Q: What does r2SCAN on HSE06 geometries give for the Al_Ga-Mn_Ga associate in GaN (gallium nitride) (charge -1, spin 5/2, about C1 symmetry, nucleus: Ga with 4 N at 1.91 to 1.96 Å, 3.19 Å from the atom with the most spin)?
A: The quadrupole coupling eQVzz/h of ⁶⁹Ga is -9.79 MHz and the net spin on the atom (in its Voronoi cell) is 0.008 electrons.